DFT results

crystal & space group & system & method & result \\
\hline
MoNbSi & Pnma, #62 & (001) slab, 12.0 Å slab & GGA-PBEsol & calculated electronic band gap 0.00 eV \\
HfMoSn$_3$Se$_{10}$ & Cm, monoclinic & 2D form, 2 layers thick & r2SCAN+rVV10 & nearest-neighbor distance averaged over all atoms 2.641 Å; vertical height h between the lowest and highest atoms 9.527 Å; average interlayer spacing 6.182 Å \\